| Compound | Space group | Method | Average volume per atom [Å^3/atom] |
|---|---|---|---|
| SrCr4N4 | I4/m, tetragonal | DFT (r2SCAN) | 11.0 |